Computed values

We ran harmonic transition-state theory on optB88-vdW//rev-vdW-DF2 on scission of a ring bond in cyclo[CCCHCH(O)CHCH]*, yielding CCHCH(O)CHCHC*, on Ru(10-15) (remark: the same calculation in rev-vdW-DF2 missed its lab check on barriers) and found that its log10 kf(200 °C) in s⁻¹ is 4.3, its log10 kf(300 °C) in s⁻¹ is 5.9, its log10 kf(400 °C) in s⁻¹ is 7.0 and its log10(k_rev/s⁻¹) at 300 °C is 4.5. When a Ga atom (neighbours O at 1.84, 1.89, 2.03 and 2.09 Å; H at 1.62 Å; nearest metal Zn at 2.80 Å; 1.62 Å from the defect) at interstitial H (charge -1; as H on metal; nearest metals Ga at 1.6 Å, Zn at 2.0 Å, Ga at 2.6 Å, Zn at 3.1 Å and In at 3.2 Å) in low-density amorphous InGaZnO4 (5.53 g/cm³) is calculated with LAK on r2SCAN geometries (remark: such values missed their lab check; a learned potential made the glass; usually not the lowest form at this charge), the C_Q(⁷¹Ga) is 22.1 MHz and the quadrupolar asymmetry parameter ηQ is 0.87.